{"formula": "trigonal Mn2Ru3Al4", "sg": "#164", "case": "double counting: fixed, kelvin: 600", "xc": "r2SCAN+DMFT at 600 K with a fixed double counting, paramagnetic", "calculated paramagnetic-phase band gap from dynamical mean-field theory [eV]": 0.0, "DMFT long-time local moment along one axis in the paramagnetic state, maximum over sites [μ_B]": 2.43, "highest DMFT-calculated instantaneous local moment along the quantization axis [μ_B]": 2.87}
{"formula": "CaMoO3", "sg": "Pnma", "case": "double counting: following, kelvin: 600", "xc": "r2SCAN+DMFT at 600 K, paramagnetic", "calculated paramagnetic-phase band gap from dynamical mean-field theory [eV]": 0.0}
{"formula": "tetragonal Co4Ni15Ge", "sg": "#123", "case": "double counting: fixed, kelvin: 600", "xc": "r2SCAN+DMFT at 600 K with a fixed double counting, paramagnetic", "calculated paramagnetic-phase band gap from dynamical mean-field theory [eV]": 0.0, "DMFT long-time local moment along one axis in the paramagnetic state, maximum over sites [μ_B]": 1.09, "highest DMFT-calculated instantaneous local moment along the quantization axis [μ_B]": 1.67}
{"formula": "hexagonal TiAuAl", "sg": "#194", "case": "double counting: fixed, kelvin: 600", "xc": "r2SCAN+DMFT at 600 K with a fixed double counting, paramagnetic", "calculated paramagnetic-phase band gap from dynamical mean-field theory [eV]": 0.0, "m*/m_DFT from DMFT": 1.36, "DMFT electronic specific heat coefficient per formula unit [mJ/(mol K²)]": 11.9, "DMFT long-time local moment along one axis in the paramagnetic state, maximum over sites [μ_B]": 0.40, "highest DMFT-calculated instantaneous local moment along the quantization axis [μ_B]": 1.67}
{"formula": "hexagonal Co3Rh", "sg": "#187", "case": "double counting: fixed, kelvin: 600", "xc": "r2SCAN+DMFT at 600 K with a fixed double counting, paramagnetic", "calculated paramagnetic-phase band gap from dynamical mean-field theory [eV]": 0.0}
{"formula": "cubic Fe2GeO4", "sg": "#227", "case": "double counting: following, kelvin: 600", "xc": "PBEsol+DMFT at 600 K, paramagnetic", "calculated paramagnetic-phase band gap from dynamical mean-field theory [eV]": 1.8, "DMFT long-time local moment along one axis in the paramagnetic state, maximum over sites [μ_B]": 3.86, "highest DMFT-calculated instantaneous local moment along the quantization axis [μ_B]": 3.88, "experimental value": "Fe2GeO4 (spinel, Fd-3m): optical gap = 2.3 eV (single crystal, approximate, optical absorption edge)"}
{"formula": "rhombohedral Co3Ni2", "sg": "#166", "case": "double counting: fixed, kelvin: 600", "xc": "r2SCAN+DMFT at 600 K with a fixed double counting, paramagnetic", "calculated paramagnetic-phase band gap from dynamical mean-field theory [eV]": 0.0, "DMFT long-time local moment along one axis in the paramagnetic state, maximum over sites [μ_B]": 0.58, "highest DMFT-calculated instantaneous local moment along the quantization axis [μ_B]": 1.55}
{"formula": "1T-VSe2", "sg": "P-3m1", "case": "double counting: fixed, kelvin: 600", "xc": "r2SCAN+DMFT at 600 K with a fixed double counting, paramagnetic", "calculated paramagnetic-phase band gap from dynamical mean-field theory [eV]": 0.0, "DMFT long-time local moment along one axis in the paramagnetic state, maximum over sites [μ_B]": 0.57, "highest DMFT-calculated instantaneous local moment along the quantization axis [μ_B]": 1.88}
{"formula": "monoclinic BiMgCrO5", "sg": "#14", "case": "double counting: following, kelvin: 600", "xc": "r2SCAN+DMFT at 600 K, paramagnetic", "calculated paramagnetic-phase band gap from dynamical mean-field theory [eV]": 0.0, "DMFT long-time local moment along one axis in the paramagnetic state, maximum over sites [μ_B]": 0.91, "highest DMFT-calculated instantaneous local moment along the quantization axis [μ_B]": 1.78}
{"formula": "HfMn6Ge6", "sg": "P6/mmm", "case": "double counting: fixed, kelvin: 600", "xc": "r2SCAN+DMFT at 600 K with a fixed double counting, paramagnetic", "calculated paramagnetic-phase band gap from dynamical mean-field theory [eV]": 0.0}
{"formula": "monoclinic FeCo6", "sg": "#12", "case": "double counting: fixed, kelvin: 600", "xc": "r2SCAN+DMFT at 600 K with a fixed double counting, paramagnetic", "calculated paramagnetic-phase band gap from dynamical mean-field theory [eV]": 0.0, "DMFT long-time local moment along one axis in the paramagnetic state, maximum over sites [μ_B]": 2.23, "highest DMFT-calculated instantaneous local moment along the quantization axis [μ_B]": 2.58}
{"formula": "A15 V3Au", "case": "double counting: fixed, kelvin: 600", "xc": "r2SCAN+DMFT at 600 K with a fixed double counting, paramagnetic", "calculated paramagnetic-phase band gap from dynamical mean-field theory [eV]": 0.0, "m*/m_DFT from DMFT": 1.42, "DMFT electronic specific heat coefficient per formula unit [mJ/(mol K²)]": 27.9, "experimental value": "V3Au (A15, Pm-3n): band gap = 0 eV (a metal, no gap)"}
{"formula": "LiLa2MoO6", "sg": "P21/c", "case": "double counting: following, kelvin: 600", "xc": "PBEsol+DMFT at 600 K, paramagnetic", "calculated paramagnetic-phase band gap from dynamical mean-field theory [eV]": 0.0, "DMFT long-time local moment along one axis in the paramagnetic state, maximum over sites [μ_B]": 0.84, "highest DMFT-calculated instantaneous local moment along the quantization axis [μ_B]": 1.62}
{"formula": "Ruddlesden–Popper Sr4V3O10", "case": "u: 5.8, double counting: fixed, kelvin: 600", "xc": "r2SCAN+DMFT at 600 K with U = 5.8 eV and a fixed double counting, paramagnetic", "calculated paramagnetic-phase band gap from dynamical mean-field theory [eV]": 0.0}
{"formula": "tetragonal Zr2FeGa8", "sg": "#123", "case": "double counting: fixed, kelvin: 600", "xc": "r2SCAN+DMFT at 600 K with a fixed double counting, paramagnetic", "calculated paramagnetic-phase band gap from dynamical mean-field theory [eV]": 0.0, "m*/m_DFT from DMFT": 1.12}
{"formula": "tetragonal MnCuAl2", "sg": "#123", "case": "double counting: fixed, kelvin: 600", "xc": "r2SCAN+DMFT at 600 K with a fixed double counting, paramagnetic", "calculated paramagnetic-phase band gap from dynamical mean-field theory [eV]": 0.0, "highest DMFT-calculated instantaneous local moment along the quantization axis [μ_B]": 2.74}